Crystal  Symmetry  Theory  E_form [eV/atom]
Ge4SSe2Te  C2/m  DFT-r2SCAN  -0.08